Computed values

## Mg₃RhCu₂, thin film exposing the (110) face, roughly 9 angstroms thick
HSEsol results
remark: doubtful
electronic DOS in a window of about ±0.2 eV centered on the Fermi energy: 0.508 states/eV per atom

## La₂S₃ (space group No. 12)
HSE results
computed direct gap Eg,dir: 2.992 eV
observed: La2S3 (γ, Th3P4-defect structure, I-43d): optical gap = 2.9 eV

## YRhAu₂ (space group No. 123), Hf_{Y} defect, 1-in-8 replacement
HSE results
substitution energy E_sub: 0.81 eV

## CsRbNbCl₄Br₂ (space group No. 119)
PET-OMat-S (machine-learned potential) results
ΔEf: -1.71 eV atom⁻¹

## Na₂CdSnCl₆ (space group No. 146), neutral Cd_{Na} defect (site 2 of 2), supercell of 30 atoms
r²SCAN results
net magnetic moment of the simulation cell (spin only): 1 Bohr magnetons
maximum site-projected spin moment: 0.418 Bohr magnetons

## Au7Cu2 (space group P-62m), neutral Cu vacancy, 27-atom cell
r²SCAN results
remark: doubtful
electronic DOS in a window of about ±0.4 eV centered on the Fermi energy: 0.307 states/eV per atom

## (001) TaNb₅Mo₆ surface (space group No. 71), d_slab = 20.3 Å
rev-vdW-DF2 results
electronic DOS in a window of about ±0.2 eV centered on the Fermi energy: 0.723 states/eV per atom

## NbRh (space group No. 123), In_{Nb} defect, 1-in-16 replacement
r²SCAN results
electronic DOS in a window of about ±0.4 eV centered on the Fermi energy: 0.794 states/eV per atom

## ordered Mg₀.₃₇₅Cd₀.₃₇₅Zn₀.₂₅O (space group No. 38), neutral Mg_{Cd} defect (site 1 of 2), 32-atom supercell, elemental reference states
HSE results
remark: doubtful: it includes the strain energy of another functional's geometry
E_f: -3.67 eV

## Ga3Al2P2As3 (space group C2)
GGA-PBEsol results
G_VRH: 44.68 GPa
VRH Young's modulus: 112.2 GPa
νH: 0.256
empirically estimated Vickers hardness: 6.747 GPa

## (010) double perovskite La₂NiPtO₆ surface, d_slab = 8.5 Å
GGA-PBEsol results
magnetic moment: 0.13 μB per atom

## ordered Hg₀.₂Zn₀.₈S₀.₄Te₀.₆ (space group No. 8), neutral S_{Te} defect (next to 1 Hg and 3 Zn), supercell of 30 atoms
HSE results
computed width of the largest electronic gap close to EF: 1.196 eV
computed HOMO-LUMO energy gap ΔEHL: 1.196 eV

## Ag₃CuIn₄Te₈ (space group No. 81), Cd_{In} defect (site 2 of 3), 1-in-8 replacement
HSE results
remark: doubtful: it includes the strain energy of another functional's geometry
substitution energy E_sub: 0.68 eV

## (001) NiSiO₃ surface (space group No. 15), d_slab = 7.3 Å
HSE results
remark: doubtful: the cells may differ in a second way, such as a distortion that only some of them made, so their differences needn't come from the stated change
specific surface energy: 1.31 J m-2

## ordered In₀.₃₇₅Ga₀.₅Al₀.₁₂₅N (space group No. 160), neutral V_{Ga} defect (site 2 of 4), 48-atom supercell, elemental reference states
GGA-PBEsol results
E_f: 7.16 eV

## ordered Ta₀.₃₇₅Nb₀.₆₂₅ (space group No. 123)
r²SCAN+D3(BJ)-ATM results
remark: doubtful: it includes the strain energy of another functional's geometry
ΔEf: 0.00 eV atom⁻¹

## MgAl₂GeO₆ (space group No. 15)
GGA-PBEsol results
G_VRH: 58.66 GPa
VRH Young's modulus: 147.3 GPa
νH: 0.256
speed of sound (longitudinal, polycrystalline): 6.997 km s⁻¹
transverse elastic wave velocity in the polycrystal: 4.008 km s⁻¹

## Ti2Ag (space group I4/mmm), Pt substituting for Ti, 1 in 18
r²SCAN results
electronic DOS in a window of about ±0.4 eV centered on the Fermi energy: 0.803 states/eV per atom

## TaMoCo₄Pt₂ (space group No. 38), neutral Pt_{Ta} defect, 32-atom supercell, elemental reference states
PET-OMat-S (machine-learned potential) results
E_f: 2.09 eV

## VNi₁₂Sb₃ (space group No. 123), Al_{Ni} defect (site 5 of 5), Al doping level: 4.17%
LDA results
electronic DOS in a window of about ±0.4 eV centered on the Fermi energy: 0.861 states/eV per atom

## Ta3Cr (space group P4/mmm), (110) surface, 8.9 Å film
LDA results
computed Eg: 0.00 eV

## Ag₅Cu₄ (space group No. 157), neutral Cu_{Ag} defect (next to 6 Ag and 6 Cu), 27-atom supercell, Ag-rich conditions
r²SCAN results
E_f: -0.17 eV

## CuTaNbSb3 (space group I212121)
r²SCAN results
ΔEf: -0.14 eV atom⁻¹

## Hf₂Ti₃CN₄ (space group No. 107), P_{N} defect (site 2 of 4), 1-in-20 replacement
HSE results
remark: doubtful: it includes the strain energy of another functional's geometry
substitution energy E_sub: 4.35 eV